DFT results

Q: What does r2SCAN+U give for EuV(PO4)2 (C2/m)?
A: The magnetisation μ_0M is 0.63 T and the spin polarization P at the Fermi energy is 100 %.

Q: What does r2SCAN give for CuSeS (P2/m, #10)?
A: The imaginary part of the interband dielectric function at 0.5 eV is 16, the imaginary part of the interband dielectric function at 0.75 eV is 17, the imaginary part of the interband dielectric function at 1 eV is 10, the imaginary part of the interband dielectric function at 1.25 eV is 5.6, the imaginary part of the interband dielectric function at 1.5 eV is 3.7 and the imaginary part of the interband dielectric function at 2 eV is 2.6.